DFT results

Q: What does optB88-vdW give for tetragonal Al<sub>2</sub>PbS<sub>4</sub> (#97)?
A: The V/N is 24.0 A^3/atom.

Task: estimate the HSE result for tetragonal GaMnGe (#129) (-1.6% axial strain in the [100] direction) (remark: doubtful; without LO-TO splitting).
Answer: highest phonon wavenumber at q = 0 (without LO–TO splitting) 243 cm^-1

Task: estimate the HSEsol+SOC result for Cs2ScInBr6 (R-3).
Answer: calculated electronic band gap 3.25 eV

Task: estimate the PET-OMat-S (machine-learned potential) result for Pt₄VMnHf₂ (Cmmm, no. 65) (on the lattice of Mo2MnVPt4).
Answer: lowest zone-center optical phonon frequency (negative if imaginary) 82.80 cm^-1

Q: What does HSE give for orthorhombic K<sub>4</sub>SiGeP<sub>4</sub> (#23) (-2% axial strain in the [001] direction)?
A: The calculated minimum direct band gap is 2.311 eV.

Q: What does RPA@r2SCAN give for Li2GaBO4 (I-4)?
A: The ΔE<sub>f</sub> is -2.42 eV per atom.

Q: What does r²SCAN give for trigonal In<sub>2</sub>Cu<sub>3</sub>Ni (#164) (+2.4% biaxial strain parallel to (10-10)) (remark: without LO-TO splitting)?
A: The highest phonon wavenumber at q = 0 (without LO–TO splitting) is 196 cm^-1.

Task: estimate the rVV10 result for rhombohedral GaIn<sub>3</sub>Se<sub>2</sub>S<sub>2</sub> (#160).
Answer: lowest zone-center optical phonon frequency (negative if imaginary) 20.60 cm^-1